Calculated properties

According to DSH, Hg_Na in juangodoyite Na2CuC2O6 (substituted fraction x = 1/8) has a computed electronic gap between occupied and empty levels of 2.648 eV, a total spin moment m_s of the cell of 3 Bohr magnetons and a largest atomic spin magnetic moment of 0.879 Bohr magnetons.
At the optB88-vdW level, Ga substituting for Si in SrAg2SiTe4 (I222) (1 in 4) shows a computed electronic gap between occupied and empty levels of 0.000 eV.